Formula	Case	Method	Bader atomic charge q(Rh) in the electronic ground state [e]	Rh Bader charge (core-hole state, incl. hole charge) [e]
bare Rh(111) slab	surface Rh atom (bonded to 9 Rh, and to C of the adsorbate; 0.1 Å above the adsorbate-free surface's top heavy atom) beside intact adsorbed HCHO, coverage 1.01 per nm²	r2SCAN on r2SCAN+rVV10 geometries	0.04	-0.09